DFT results

We ran OFR2 on In substituting for Pd (next to 4 Ca and 8 Pd) in CaTaPd6 (space group P4/mmm) (1 in 24) (remark: doubtful: it includes the strain energy of another functional's geometry) and found that its substitution energy is -0.08 eV. We ran GGA-PBEsol on substitutional lithium on the zinc site (site 2 of 2) in CdZn3Se4 (space group Pmm2) (1/12 substitution) (remark: doubtful) and found that its substitution energy is 0.08 eV. We ran GGA-PBEsol on TaNbMoMn (space group P4mm) and found that its elastic constant C13 is 148.2 GPa, its elastic constant C33 is 422.7 GPa, its elastic constant C44 is 64.35 GPa, its Poisson's ratio (Hill average) is 0.337, its longitudinal speed of sound in a polycrystal is 5.536 km/s and its transverse speed of sound in a polycrystal is 2.747 km/s. We ran LDA on In substituting for Fe (next to 3 Fe and 5 Si) in Fe11Si5 (space group Pm-3m) (9.09% In) and found that its density of states within about 0.4 eV of the Fermi level is 0.892 states/eV per atom, its spin polarisation near the Fermi level is -6.59 %, its net spin moment of the cell is 14.85 μB and its largest spin moment on one atom is 2.494 μB. When Ta substituting for V (site 1 of 3) in V10Ga6C (space group P-31m) (1 in 20) is calculated with r²SCAN+SOC, the density of states within about 0.4 eV of the Fermi level is 0.683 states/eV per atom. When the neutral lithium interstitial in K2SrSnCl6 (space group R3) (30-atom host supercell) is calculated with LDA, the net spin moment of the cell is 1 μB and the largest spin moment on one atom is 0.238 μB. We ran r²SCAN on V2CoOs (space group P4/mmm) and found that its net moment is 0.68 μB/atom. We ran r²SCAN on a (10-11) slab of BaTa2O6 (space group P-31m) (thickness t = 10.7 Å) and found that its mean distance to the nearest neighbour is 1.996 Å, its distance between the film's outermost nuclei is 9.529 Å and its shortest distance between two atoms is 1.806 Å. We ran HSE06 on a (1 1 0) slab of cubic Rb3Bi (thickness t = 6.3 Å) and found that its electron affinity is 1.92 eV. When MgHfZrPd (space group P4mm) is calculated with r²SCAN+SOC, the calculated band gap is 0.00 eV. When Li2BrI (space group Cm) is calculated with WC, the mean electron mass is 0.37 m_e. When a neutral Sn vacancy in Cr2Ni9Sn (space group P4/mmm) (48-atom cell, from the pure elements) is calculated with SevenNet-l3i5 (machine-learned potential), the defect formation energy is 2.17 eV. When the (100) surface of EuFCl (space group P4/nmm) (6.0 Å film) is calculated with r²SCAN, the surface energy is 0.64 J/m2. When a substitutional hafnium dopant in face-centered cubic Co (12.5% Hf substitution) is calculated with r²SCAN+rVV10, the density of states within about 0.4 eV of the Fermi level is 0.598 states/eV per atom, the spin polarisation near the Fermi level is -66.64 %, the net spin moment of the cell is 10.58 μB and the largest spin moment on one atom is 2.040 μB. When a (1 1 0) slab of HfAlC2 (space group P4/mmm) (thickness t = 9.0 Å) is calculated with optB88-vdW (remark: doubtful: it includes the strain energy of another functional's geometry), the surface energy is 1.56 J/m2. When BiSbSSe2 (space group Pm) is calculated with BEEF-vdW (remark: doubtful), the hole mass (harmonic mean over directions) is 0.721 m_e.